{"formula": "monoclinic K₃Ni₂TaO₆", "sg": "C2/m, no. 12", "xc": "r2SCAN+U", "G-modulus [GPa]": 62, "E [GPa]": 158}
{"formula": "monoclinic LiZn₃InS₅", "sg": "C2, no. 5", "xc": "r2SCAN+rVV10", "total magnetic moment per atom [μB per atom]": 0.00}
{"formula": "rhombohedral CsY₂Zr₂N₅", "sg": "R3̄m, no. 166", "xc": "r2SCAN meta-GGA", "ρ [g cm⁻³]": 6.12, "E_coh [eV per atom]": 6.07}
{"formula": "tetragonal Mn₈Pt₇B", "sg": "I4/mmm, no. 139", "xc": "r2SCAN meta-GGA", "largest atomic magnetic moment [μ_B]": 3.94, "μ0M [T]": 0.00, "absolute DOS spin polarization at EF [%]": 0.00, "energy gain of the FM state over the most stable alternative spin configuration [meV per magnetic atom]": -106.6}